(11-20) BaPd₂Ga surface (P6₃/mmc), slab thickness = 8.8 Å | r2SCAN | electron work function: 3.04 eV
ScCr2Te4 (C2/m), (001) surface, 12.2 Å film | r2SCAN | N(E) within ~0.2 eV of EF: 0.416 states/eV per atom | near-EF spin polarization: 81.12 % | largest on-site spin moment: 3.457 μB
Ta₃W₄Mo (R3), neutral W-on-Ta antisite, supercell size: 32 atoms, reference: pure elements | PET-OMat-S (machine-learned potential) | E_form: 0.26 eV
C15 UAl₂, Sc replacing U, 1 out of 8 | PBEsol | a-axis lattice constant: 7.608 Å | mean dopant–neighbour distance over the 16 closest atoms: 3.198 Å | relative change in volume per atom: -0.247 %